## HF2⁻-mediated Ge–O bond scission in the GeO2 model cluster Ge(OGeH3)(OH)2-OGeH3 in water, 3 further explicit waters, etchant at 1 mol/L, associative path
PBE0-D3(BJ)/SMD//B3LYP-D4 results
remark: this method missed its lab check
Gibbs energy barrier at 25 °C (largest rise from the reactants or any minimum reached first): 36.3 kJ/mol
log10 of the Eyring rate per bond in s⁻¹ (25 °C, 1 mol/L of etchant): 6.4